DFT results

ThOBr2 (P63/mmc, #194)
functional: r2SCAN
volume: 26 Å³ per atom

AcPdAu (P63/mmc, #194)
functional: r2SCAN
ΔHf: -0.9 eV atom⁻¹